Computed values

Within r2SCAN, a neutral Al vacancy defect (site 5 of 5) in ordered AlAs0.4Sb0.6 (space group R3m) (40 atoms/cell) is found to have a mean radial displacement of the defect's first coordination shell (positive outward) of -0.172 Å and a largest atomic shift in the host crystal of 0.243 Å.
Within PBEsol, the (101) surface of TaW4Mo5 (space group P4/mmm) (12.4 Å film) is found to have an electron work function of 4.09 eV.
A (0001) slab of Nb2Co3Zn2 (space group R-3m) (film 12.6 angstroms in thickness) was studied in PBEsol+DMFT, where its maximum PM-phase persistent d-shell moment equals 0.533 Bohr magnetons, its max. instantaneous d moment equals 1.761 Bohr magnetons and its quasiparticle mass enhancement equals 1.614.
Ru9Ir7 (space group P3m1) was studied in PBEsol, where its density of states N(E) averaged over approximately EF ± 0.4 eV equals 0.907 states/eV per atom.
Within PBEsol, a (101) slab of NiNbGe2 (space group P4/nmm) (film 10.1 angstroms in thickness) is found to have an electron work function of 4.83 eV.
Ba2La6Te3S5 (space group Imm2) was studied in r2SCAN (remark: doubtful: it includes the strain energy of another functional's geometry), where its formation energy per atom equals -2.09 eV per atom.
Within r²SCAN+rVV10, Zn substituting for Ge in YbFe2Ge2 (space group I4/mmm) (1 in 10) is found to have a ΔE_sub of 1.06 eV.
Within PBEsol, Si substituting for Sb in Sr4Bi2Sb (space group I-42d) (1 in 4) is found to have a ΔE_sub of 2.26 eV.
A neutral interstitial He atom in RbC (space group Pnma) (32 atoms/cell) was studied in HSE06, where its largest atomic shift in the host crystal equals 0.137 Å.
A (110) slab of CaY2Cu (space group P4/mmm) (film 9.9 angstroms in thickness) was studied in HSEsol+SOC (remark: doubtful: it includes the strain energy of another functional's geometry), where its surface energy γ equals 0.85 J/m2.
Within HISS, the (11-20) surface of Co3Zn (space group R-3m) (6.3 Å film) (remark: doubtful: the run may have ended in a false, metastable or unconverged electronic or spin state) is found to have a density of states N(E) averaged over approximately EF ± 0.2 eV of 0.148 states/eV per atom, a spin polarization near EF of 78.81 % and a highest spin magnetic moment among all atomic sites of 2.267 Bohr magnetons.
A neutral O vacancy (site 5 of 5) in Cu8O7 (space group I-4m2) (30-atom cell) was studied in PBEsol+DMFT, where its maximum PM-phase persistent d-shell moment equals 0.827 Bohr magnetons and its max. instantaneous d moment equals 0.951 Bohr magnetons.
Within HSE06, Sb incorporated on the Mn sublattice in MnNi3S4 (space group P-43m) (sublattice concentration 1/4) (remark: doubtful: it includes the strain energy of another functional's geometry) is found to have a ΔE_sub of 3.51 eV.
LaCoSb2 (space group P4/nmm) was studied in HSE03, where its magnetization M equals 0.49 μB per atom.
Within HSE06, a (001) slab of VSiO3 (space group C2/c) (film 5.0 angstroms in thickness) (remark: not the ground state) is found to have a highest spin magnetic moment among all atomic sites of 2.051 Bohr magnetons.
Within HSE06, neutral antisite Pb on the Mg sublattice in Cs2MgPb (space group Cmcm) (32 atoms/cell) is found to have a mean radial displacement of the defect's first coordination shell (positive outward) of 0.069 Å and a largest atomic shift in the host crystal of 0.178 Å.
A neutral I vacancy defect (site 2 of 2) in Na2TlBiI6 (space group R3) (30 atoms/cell) was studied in r2SCAN, where its mean radial displacement of the defect's first coordination shell (positive outward) equals -0.236 Å.
Within PBEsol, a (010) slab of MgCdSSe (space group Cm) (film 10.4 angstroms in thickness) is found to have an ionization potential (IP) of 6.09 eV.
A (11-20) slab of RuIr3 (space group R-3m) (film 4.0 angstroms in thickness) was studied in PET-OMat-S (machine-learned potential), where its surface energy γ equals 2.83 J/m2.
Within r2SCAN, YTaN2 (space group P6_3/mmc) is found to have a cell length a of 3.172 Å, a c of 11.07 Å, a crystal density of 10.26 g/cm3, a mean distance to the closest neighbouring atom of 2.269 Å and a smallest interatomic separation of 2.242 Å.
Zn incorporated on the Al sublattice in Hf3AlN2 (space group P6_3/mmc) (sublattice concentration 1/8) was studied in r2SCAN, where its density of states N(E) averaged over approximately EF ± 0.4 eV equals 0.374 states/eV per atom.
Within EV93, a (100) slab of WSi2C3 (space group Imm2) (film 4.6 angstroms in thickness) is found to have an electron work function of 4.17 eV.
Within r²SCAN+rVV10, PdNi2Al3 (space group P4/mmm) is found to have an average volume per atom of 12.5 Å³/atom.
Within HSE06, Li3SmBi2 (space group P-3m1) is found to have a density of states N(E) averaged over approximately EF ± 0.2 eV of 0.538 states/eV per atom, a spin polarization near EF of 47.67 % and a highest spin magnetic moment among all atomic sites of 5.755 Bohr magnetons.